Computed values

triclinic NiCO$_5$ (P1), up-down-up-down spin configuration by PBE0 → highest spin magnetic moment among all atomic sites 1.619 Bohr magnetons, ΔE with respect to the FM-start solution 0.421 meV per Ni atom
tetragonal K$_2$MnCl$_4$Br$_2$ (I4/mmm) by WC → highest spin magnetic moment among all atomic sites 2.937 Bohr magnetons
rhombohedral Mn$_6$Te$_5$S (R3) by hybrid DFT (HSE06) → theoretical VBM–CBM gap 1.66 eV
tetragonal Ru$_8$Ga (I4/mmm), in the Cu$_8$Ga lattice by PET-OMat-S (machine-learned potential) → elastic constant C$_{44}$ 297.0 GPa, Hill-averaged Poisson ratio 0.316, polycrystalline longitudinal sound velocity 7.818 km s⁻¹, transverse elastic wave velocity in the polycrystal 4.053 km s⁻¹, Debye temperature Θ$_D$ from the average sound velocity 587.6 K